DFT (PBE) gives TaNb2C3 [P3m1] (on the lattice of TaNb2N3) a theoretical electronic band gap of 0.0 eV.
DFT (PBE) predicts that ZnMn2Te3 [P-3m1] has a theoretical electronic band gap of 0.0 eV.
DFT (PBEsol) gives CrN [I4/mmm, no. 139] ((001) in-plane biaxial strain of +2.4%) a theoretical electronic band gap of 0.0 eV.
DFT (PBE) gives Cs<sub>2</sub>BiVO<sub>4</sub> [C2, no. 5] (remark: doubtful: the gap is so narrow that the bands may be crossed or inverted) a theoretical electronic band gap of 0.1 eV.
LDA (VWN) gives ZnHgSSe [P3m1] (remark: doubtful: the gap is so narrow that the bands may be crossed or inverted) a theoretical electronic band gap of 0.0 eV.
DFT-LDA gives Ga<sub>4</sub>AlP<sub>4</sub>As [R3m, no. 160] a theoretical electronic band gap of 1.3 eV.
HSE06 hybrid DFT gives TaNbO<sub>5</sub> [Cmmm, no. 65] a theoretical electronic band gap of 2.7 eV.
TASK gives InGaAlP<sub>3</sub> [P3m1, no. 156] ((0001)-plane biaxial strain: +2%, cell clamped out of plane) a theoretical electronic band gap of 2.0 eV.
When unstrained ZrO2 (phase not stated) is measured, the band gap is 5.7 eV (approximate). HSE06@PBE predicts that ferroelectric orthorhombic ZrO<sub>2</sub> ((001) in-plane biaxial strain of -0.5%) has a theoretical electronic band gap of 5.9 eV.
DFT (PBE) predicts that RhCo<sub>3</sub> [Cmmm, no. 65] ((010) in-plane biaxial strain of +0.8%) has a theoretical electronic band gap of 0.0 eV.
optB86b-vdW predicts that TiNbCSn [P3m1, no. 156] (P = 0.5 GPa) has a theoretical electronic band gap of 0.0 eV.
r2SCAN meta-GGA gives a sheet of Sn<sub>3</sub>GeSSe<sub>7</sub> a theoretical electronic band gap of 0.8 eV.